Calculated properties

## Ga$_{2}$Rb$_{2}$SiGe in P-6m2
DFT-PBEsol results
remark: without LO-TO splitting
maximum zone-center phonon frequency (no LO-TO splitting): 356 cm^-1

## VZr$_{2}$B$_{4}$ in Immm
DFT-PBEsol results
remark: without LO-TO splitting
maximum zone-center phonon frequency (no LO-TO splitting): 888 cm^-1

## Nb$_{2}$TaZrN$_{4}$ in P4mm
DFT-PBEsol results
remark: without LO-TO splitting
maximum zone-center phonon frequency (no LO-TO splitting): 595 cm^-1

## AlNbO4 in F-43m
DFT-PBEsol results
remark: without LO-TO splitting
maximum zone-center phonon frequency (no LO-TO splitting): 1031 cm^-1

## InAuSSe in I2$_{1}$2$_{1}$2$_{1}$
DFT (r2SCAN) results
remark: doubtful: this method may have relaxed the cell to another structure than the given one; without LO-TO splitting
maximum zone-center phonon frequency (no LO-TO splitting): 333 cm^-1

## RuNO$_{2}$F$_{6}$ in Cmmm, P = 4.5 GPa
HSE06+D3(BJ) results
remark: without LO-TO splitting
maximum zone-center phonon frequency (no LO-TO splitting): 2539 cm^-1

## MgCu$_{2}$Sr$_{2}$O$_{2}$Se$_{2}$ in I4/mmm
DFT (r2SCAN) results
remark: without LO-TO splitting
maximum zone-center phonon frequency (no LO-TO splitting): 549 cm^-1

## LaAs$_{2}$O$_{4}$Br in P4/mmm
hybrid DFT (HSE06) results
remark: without LO-TO splitting
maximum zone-center phonon frequency (no LO-TO splitting): 555 cm^-1